First-principles data

When F/Ir(111) with 5.2 F atoms nm⁻² adsorbed on the originally clean surface (0.76 nm^2 surface supercell) is calculated with r²SCAN+rVV10 (remark: from a provisional projection), the mean ICOHP of the intact back bonds to Ir before the modification (surface Ir bonded to 1 F of the added atoms) is -1.53 eV and the mean ICOHP of the intact back bonds to Ir after the modification (surface Ir bonded to 1 F of the added atoms) is -1.44 eV.